With DD-PBE0 on HSE06 geometries, we obtain for the vacancy-H pair (V_Al–H_i) in θ-aluminium oxide (charge -1, spin 1/2, on the Al site with 4 O at a mean 1.77 Å, about Cs symmetry, nucleus: Al with 4 O at 1.73 to 1.79 Å, 3.19 Å from the atom with the most spin) (remark: the isotropic part lacks core polarization) an isotropic hyperfine parameter a for ²⁷Al of -0.42 MHz and an axial part b of the aluminum-27 hyperfine interaction (A∥ = A_iso + 2b) of 0.60 MHz. Calculations on the Al-Y pair (Al_Zr–Y_Zr) in monoclinic zirconium oxide (charge -1, spin 1/2, about C1 symmetry, nucleus: Al with 6 O at 1.86 to 2.12 Å, part of the defect, 1.89 Å from the atom with the most spin) with r²SCAN on HSE06 geometries (remark: this charge is never the stable one; the isotropic part lacks core polarization) yield an isotropic hyperfine parameter a for ²⁷Al of -13.5 MHz and an axial part b of the aluminum-27 hyperfine interaction (A∥ = A_iso + 2b) of 0.74 MHz. Calculations on the C-C pair (C_N–C_N) in w-aluminium nitride (charge -1, spin 1/2, about Cs symmetry, nucleus: Al with 1 C at 1.91 Å and 3 N at 1.91 to 1.93 Å, 1.91 Å from the atom with the most spin) with DD-PBE0 on HSE06 geometries (remark: the isotropic part lacks core polarization) yield an isotropic hyperfine parameter a for ²⁷Al of 10.1 MHz and an axial part b of the aluminum-27 hyperfine interaction (A∥ = A_iso + 2b) of 1.97 MHz. With r²SCAN on HSE06 geometries, we obtain for the Al-La pair (Al_Zr–La_Hf) in HfZrO4 (hafnium zirconate) in Pc (polar orthorhombic phase, Hf and Zr in alternate (001) planes, charge -1, spin 1/2, about C1 symmetry, nucleus: Al with 5 O at 1.84 to 1.99 Å, part of the defect, 1.88 Å from the atom with the most spin) (remark: this charge is never the stable one; the isotropic part lacks core polarization) an isotropic hyperfine parameter a for ²⁷Al of -9.87 MHz and an axial part b of the aluminum-27 hyperfine interaction (A∥ = A_iso + 2b) of 0.93 MHz. With r²SCAN on HSE06 geometries, we obtain for Al on Si's site next to B on Si's site in HfSiO4 in I41/amd (charge -1, spin 1/2, about Cs symmetry, nucleus: Al with 4 O at 1.72 to 1.73 Å, part of the defect, 3.2 Å from the atom with the most spin) (remark: the isotropic part lacks core polarization) an isotropic hyperfine parameter a for ²⁷Al of -2.40 MHz and an axial part b of the aluminum-27 hyperfine interaction (A∥ = A_iso + 2b) of 0.41 MHz. Calculations on the Al-Al pair (Al_Si–Al_Si) in Si2N2O (disilicon dinitride oxide) in Cmc2_1 (charge 0, spin 1, about C1 symmetry, nucleus: Al with 1 O at 1.68 Å and 3 N at 1.79 to 1.89 Å, part of the defect, 1.86 Å from the atom with the most spin) with r²SCAN on HSE06 geometries (remark: the isotropic part lacks core polarization) yield an isotropic hyperfine parameter a for ²⁷Al of -23.5 MHz and an axial part b of the aluminum-27 hyperfine interaction (A∥ = A_iso + 2b) of -0.34 MHz. With PBEsol on HSE06 geometries, we obtain for the Al-Mg pair (Al_C–Mg_C) in diamond (carbon) (charge 0, spin 1/2, about Cs symmetry, nucleus: Al with 6 C at 1.88 to 2.26 Å and 1 Mg at 2.16 Å, part of the defect, 1.93 Å from the atom with the most spin) (remark: the isotropic part lacks core polarization) an isotropic hyperfine parameter a for ²⁷Al of -29.2 MHz and an axial part b of the aluminum-27 hyperfine interaction (A∥ = A_iso + 2b) of 6.58 MHz.